DFT results

OH-terminated α-cristobalite SiO2(101) with 4.9 single Si-OH groups per nm², band of the O-H stretch of weakly hydrogen-bonded OH bonded to Si (the higher in wavenumber of 2 such; one mode per cell) at the reacting site before the step O-HfCl3* + NH3 → O-HfCl2(NH2)* + HCl (earlier: HfCl4 binds at O-H and loses Cl as HCl), 1.6 nm² surface cell by r²SCAN+rVV10 (remark: such values missed their lab check in r2SCAN+rVV10; rough for a hydrogen-bonded group) => Morse-estimated fundamental ν01 3591 1/cm